Simulation summary

crystal  space group  measured  functional  result
orthorhombic PbBeSnTe3  Imm2  -  DFT-PBEsol  lowest zone-centre optic mode frequency (negative when imaginary) -264.1 1/cm
tetragonal tin tetrabromide (SnBr4)  I-42m  SnBr4 (P21/c): density = 3.7 g/cm³ (298 K)  HSE06+D3  D_calc 3.541 g/cm³; average nearest-neighbour interatomic distance 2.448 Å; a-axis length 5.984 Å; unit cell dimension c 11.48 Å; ⟨dNN⟩ (Sn site, 4-fold coordination) 2.448 Å